First-principles data

Zn at the (310)[001] Σ5 STGB of bcc W, areal solute density 1.26 atoms/nm² / RPBE (remark: the same calculation in r2SCAN missed its lab check) / most negative segregation energy among the sites, from the most stable site in bulk W (negative = attractive) -0.52 eV